The C-C pair (CO–CO) in monoclinic ZrO2 (charge -1, spin 1/2, on the O site with 4 Zr at a mean 2.21 Å and the O site with 3 Zr at a mean 2.09 Å, about C1 symmetry, nucleus: Zr with 6 O at 2.08 to 2.29 Å and 1 C at 2.38 Å, 3.72 Å from the atom with the most spin) was studied in HSE06 (remark: hardly checked against measurements for such a metal; this charge is never the stable one; the orbital term is left out, and may be large; the isotropic part lacks core polarization), where its axial ⁹¹Zr hyperfine coupling b (A∥ = a + 2b) equals -4.79 MHz.